Calculated properties

SevenNet-l3i5 (machine-learned potential) predicts that Ni₂La₂SiAs (P6̄m2) has a formation energy of -0.91 eV per atom.
SevenNet-l3i5 (machine-learned potential) predicts that AuSbAs (P3m1) has a formation energy of -0.01 eV per atom.
PBEsol predicts that Lu₂SrSe₄ (Fd3̄m) has a formation energy of -1.79 eV per atom.
SCAN+rVV10 gives In₂Al₅As₄Bi₃ (R3m) (remark: doubtful: it includes the strain energy of another functional's geometry) a formation energy of -0.21 eV per atom.
AM05 gives CuLaO₂ (P6₃/mmc) a formation energy of -2.27 eV per atom.
PBEsol predicts that Cu₈Rh (I4/mmm) has a formation energy of 0.02 eV per atom.
OFR2 predicts that Al₂B (R3̄m) has a formation energy of 0.04 eV per atom.
LDA predicts that CuRu₂Ta (Fm3̄m) has a formation energy of -0.07 eV per atom.
PBEsol gives Ga2Al3As4P (R3m) a formation energy of -0.41 eV per atom.
r2SCAN gives In₂CuPd (Fm3̄m) a formation energy of -0.23 eV per atom.
r2SCAN predicts that Cu₂GeO₃ (Imm2) has a formation energy of -0.97 eV per atom.
r2SCAN gives VTa₂C (P6₃/mmc) a formation energy of -0.27 eV per atom.
LDA gives LuAlTa2O8 (Imm2) (remark: doubtful: it includes the strain energy of another functional's geometry) a formation energy of -3.34 eV per atom.
As measured, ZnSe (F-43m) has a formation enthalpy of -163 kJ/mol, or -0.8447 eV/atom (298 K). r²SCAN+D3(BJ) predicts that ZnSe (remark: doubtful: it includes the strain energy of another functional's geometry) has a formation energy of -0.83 eV per atom.
HSE06 gives Cu₂Rb₃I₅ (Immm) a formation energy of -1.15 eV per atom.
r²SCAN+SOC predicts that Al₂Ag₂MgBa (P3̄m1) has a formation energy of -0.24 eV per atom.
r2SCAN gives Al₄PAs₃ (Pm) a formation energy of -0.65 eV per atom.
r2SCAN gives InAuSe₂ (R3̄m) a formation energy of -0.42 eV per atom.
r2SCAN predicts that Al₄Ca (I4/mmm) has a formation energy of -0.22 eV per atom.
r2SCAN gives SnCd₂SiP₄ (I4̄) a formation energy of -0.23 eV per atom.
LAK predicts that CsRbI₂S₆ (Pm) (remark: doubtful: it includes the strain energy of another functional's geometry) has a formation energy of -0.20 eV per atom.
r²SCAN+D3(BJ) predicts that Zr₂CSi (Pmc2₁) has a formation energy of -0.56 eV per atom.
r2SCAN gives Pb₂Ru (I4/mcm) a formation energy of 0.22 eV per atom.
PBEsol gives delafossite YCuO2 (R-3m) a formation energy of -2.43 eV per atom.
PET-OMAD-S (machine-learned potential) predicts that Ga6PAs4Sb (P3m1) has a formation energy of -0.27 eV per atom.
SevenNet-l3i5 (machine-learned potential) predicts that BaLaAl2O6 (Fm-3m) has a formation energy of -2.88 eV per atom.
LDA gives LaCoGe3 (I4mm) a formation energy of -0.63 eV per atom.
rVV10 gives Mo₃S₅Se (Cm) a formation energy of -0.71 eV per atom.
HSE06 gives CuMo (P2₁/m) (remark: doubtful: it includes the strain energy of another functional's geometry) a formation energy of 0.27 eV per atom.
PET-OMat-S (machine-learned potential) gives TiGaAs (P4/nmm) a formation energy of -0.48 eV per atom.
HSE06 gives Zr₄HfSe₁₀ (P3̄m1) (remark: doubtful: it includes the strain energy of another functional's geometry) a formation energy of -1.54 eV per atom.
PET-MAD-S 1.6 (machine-learned potential) predicts that Al₃PdMg₃Ge₂ (P6̄2m) has a formation energy of -0.37 eV per atom.